DFT results

compound; symmetry; functional; remark; energy of mixing from TiNb2Ru3 and TiNb2Ni3 in the P4/mmm structure [meV/atom]
Nb₄Ni₅RuTi₂; I4mm, #107; optB86b-vdW; doubtful: it includes the strain energy of another functional's geometry; -6.526